Simulation summary

According to GW (G0W0 from PBE), cubic boron arsenide (space group #216) (-1.5% (001) biaxial strain) has a computed band gap Eg of 1.49 eV. In experiments on unstrained BAs (zincblende, F-43m), the band gap is 1.82 eV.
According to DFT-PBEsol, HfMo2 (space group Fd-3m) has a density of states within about 0.2 eV of the Fermi energy of 0.522 states/eV per atom, a direction-averaged Drude plasma frequency of 5.186 eV and a direction-averaged ρλ of 11.46 10⁻¹⁶ Ω m².
According to AM05, LiPN2 (space group I-42d) (+2% uniaxial strain along [100]) has an E(ε) − E(0) of 2.064 meV atom⁻¹ and an applied uniaxial stress (σ > 0 for tension) of 3.835 GPa.
According to WC, B2AsSb (space group #160) (under an applied pressure of 8 GPa) has an electron effective mass of 0.30 mₑ.